Computed values

According to AM05, rock-salt TiN in Fm-3m (-0.75% biaxial strain in the (001) plane) has a lowest optical phonon at the zone centre (negative if imaginary) of 525.9 cm⁻¹.
At the PET-OMat-S (machine-learned potential) level, the Mo-Ru compound Mo2Ru3 in #166 shows a formation energy of 0.13 eV per atom.
At the HSE03 level, a sheet of Bi2GaSbTe6 shows an electron affinity of 4.71 eV.
According to RPBE, TaVO5 (tantalum vanadium oxide) in #31 (remark: doubtful: it includes the strain energy of another functional's geometry) has a formation energy of -2.32 eV per atom.
According to DFT (PBEsol), Ga3P2As in I-4m2 has a volume of 20.9 Å³ per atom.
At the MACE-MPA-0 (machine-learned potential) level, Cr2PAs in Pmn21 (+2% uniaxial strain along [010]) shows a volume of 13.5 Å³ per atom.
According to DFT (PBEsol), Sn2PO4Cl in Ama2 (+1.6% biaxial strain in the (001) plane, other dimensions held) has a mean distance to the nearest neighbour of 1.889 Å, a shortest distance from O to its first shell of neighbours of 1.539 Å and a longest distance from O to its first shell of neighbours of 1.570 Å.
At the DFT (PBEsol) level, InGa2P3 (indium gallium phosphide) in #20 shows an electron effective mass of 0.10 electron masses.
At the DFT (PBEsol) level, the Ru-Fe-Al compound RuFeAl2 in #123 (pressure: 4 GPa) (remark: doubtful) shows a magnetic moment of 0.20 μB per atom.
According to DFT (PBEsol), Zr2CN in P4/mmm (+2.25% uniaxial strain along [100]) (remark: without LO-TO splitting) has a highest zone-center phonon of 530 cm⁻¹.
According to r2SCAN meta-GGA, ordered ScIn0.5Ga0.5O3 in #164 (remark: doubtful: it includes the strain energy of another functional's geometry) has a formation energy of -2.73 eV per atom.
According to r2SCAN meta-GGA, R8 Ge in R-3 has a calculated band gap of 0.00 eV.